{"compound": "ZnMn3Te4", "space_group": "P-3m1", "method": "PET-OMat-S (machine-learned potential)", "shear modulus (Hill average) [GPa]": 12.10, "Young's modulus (Hill average) [GPa]": 32.89, "elastic constant C11 [GPa]": 63.88, "elastic constant C12 [GPa]": 32.12, "elastic constant C13 [GPa]": 28.78, "elastic constant C33 [GPa]": 48.58}
{"compound": "zinc-blende cadmium sulfide", "space_group": "F-43m", "method": "PBEsol+D3(BJ)", "shear modulus (Hill average) [GPa]": 15.11, "Young's modulus (Hill average) [GPa]": 42.35, "elastic constant C44 [GPa]": 24.66, "transverse speed of sound in a polycrystal [km/s]": 1.730, "elastic Debye temperature [K]": 202.9, "measured": "CdS (P63mc): Young's modulus = 45 GPa, Debye temperature = 215 K (from elastic constants, low-temperature limit, T = 0); CdS (hexagonal, P63mc): shear modulus = 15 GPa (polycrystal, 293 K); CdS (hexagonal, point group 6mm, P63mc): transverse speed of sound = 1800 m/s (single crystal, shear mode)"}
{"compound": "HfVCN", "space_group": "R3m", "method": "MACE-MPA-0 (machine-learned potential)", "shear modulus (Hill average) [GPa]": 133.0, "Young's modulus (Hill average) [GPa]": 337.9, "elastic constant C11 [GPa]": 420.9, "elastic constant C12 [GPa]": 149.8, "elastic constant C13 [GPa]": 153.8, "elastic constant C33 [GPa]": 448.1}
{"compound": "Mn3Fe2Ni", "space_group": "Pmm2", "method": "MACE-MPA-0 (machine-learned potential)", "shear modulus (Hill average) [GPa]": 85.26, "Young's modulus (Hill average) [GPa]": 211.2}
{"compound": "Pb2TiSnO6", "space_group": "Fm-3m", "method": "DFT-PBE", "shear modulus (Hill average) [GPa]": 35.80, "Young's modulus (Hill average) [GPa]": 99.90, "elastic constant C11 [GPa]": 262.9, "elastic constant C12 [GPa]": 106.7, "elastic constant C44 [GPa]": 19.95}
{"compound": "CoNiB2", "space_group": "P4/mmm", "method": "PET-OMat-S (machine-learned potential)", "shear modulus (Hill average) [GPa]": 52.16, "Young's modulus (Hill average) [GPa]": 147.6, "elastic constant C11 [GPa]": 336.2, "elastic constant C12 [GPa]": 260.9, "elastic constant C13 [GPa]": 263.8, "elastic constant C33 [GPa]": 345.2}
{"compound": "GaAlPSb", "space_group": "Pmm2", "method": "PET-MAD-S 1.6 (machine-learned potential)", "shear modulus (Hill average) [GPa]": 35.64, "Young's modulus (Hill average) [GPa]": 89.85}
{"compound": "InAlAs2", "space_group": "Amm2", "method": "MACE-MPA-0 (machine-learned potential)", "shear modulus (Hill average) [GPa]": 32.21, "Young's modulus (Hill average) [GPa]": 84.03, "Poisson's ratio (Hill average)": 0.304, "longitudinal speed of sound in a polycrystal [km/s]": 4.473, "transverse speed of sound in a polycrystal [km/s]": 2.372, "elastic Debye temperature [K]": 285.4}
{"compound": "HfTeF2", "space_group": "P4/mmm", "method": "PET-MAD-S 1.6 (machine-learned potential)", "shear modulus (Hill average) [GPa]": 38.82, "Young's modulus (Hill average) [GPa]": 100.5, "elastic constant C11 [GPa]": 219.6, "elastic constant C12 [GPa]": 11.87, "elastic constant C13 [GPa]": -3.39, "elastic constant C33 [GPa]": 286.9}
{"compound": "PbSi2C3", "space_group": "I-4m2", "method": "DFT (LDA)", "shear modulus (Hill average) [GPa]": 141.7, "Young's modulus (Hill average) [GPa]": 339.3, "elastic constant C11 [GPa]": 416.8, "elastic constant C12 [GPa]": 32.47, "elastic constant C13 [GPa]": 119.9}
{"compound": "CaZnPt3O8", "space_group": "R3m", "method": "MACE-MPA-0 (machine-learned potential)", "shear modulus (Hill average) [GPa]": 32.01, "Young's modulus (Hill average) [GPa]": 88.17, "elastic constant C11 [GPa]": 221.2, "elastic constant C12 [GPa]": 111.8, "elastic constant C13 [GPa]": 70.96, "elastic constant C33 [GPa]": 156.6}
{"compound": "rock-salt SrSe", "space_group": "Fm-3m", "method": "DFT (LDA)", "shear modulus (Hill average) [GPa]": 31.24, "Young's modulus (Hill average) [GPa]": 77.55, "elastic constant C11 [GPa]": 118.9, "elastic constant C12 [GPa]": 15.47, "elastic constant C44 [GPa]": 22.01}
{"compound": "NaCl-type lanthanum arsenide", "method": "MACE-MPA-0 (machine-learned potential)", "shear modulus (Hill average) [GPa]": 42.79, "Young's modulus (Hill average) [GPa]": 104.4, "elastic constant C11 [GPa]": 145.5, "elastic constant C12 [GPa]": 20.31, "elastic constant C44 [GPa]": 33.03, "Poisson's ratio (Hill average)": 0.220}
{"compound": "Ga2Pb", "space_group": "Fd-3m", "method": "PET-OMat-S (machine-learned potential)", "shear modulus (Hill average) [GPa]": 1.36, "Young's modulus (Hill average) [GPa]": 4.05, "elastic constant C11 [GPa]": 39.21, "elastic constant C12 [GPa]": 36.43, "elastic constant C44 [GPa]": 1.35}
{"compound": "chalcopyrite ZnSiSb2", "method": "PET-OMAD-S (machine-learned potential)", "shear modulus (Hill average) [GPa]": 30.30, "Young's modulus (Hill average) [GPa]": 76.02, "elastic constant C11 [GPa]": 79.03, "elastic constant C12 [GPa]": 37.83, "elastic constant C13 [GPa]": 38.27, "elastic constant C33 [GPa]": 77.85}
{"compound": "Al3AsSb2", "space_group": "Cc", "method": "PET-OMat-S (machine-learned potential)", "shear modulus (Hill average) [GPa]": 31.71, "Young's modulus (Hill average) [GPa]": 79.43, "highest zone-centre vibration of the computed cell [cm⁻¹]": 327.3, "energy relative to the Imm2 order [meV/atom]": -2.272, "Poisson's ratio (Hill average)": 0.253, "Vickers hardness (empirical estimate) [GPa]": 4.788}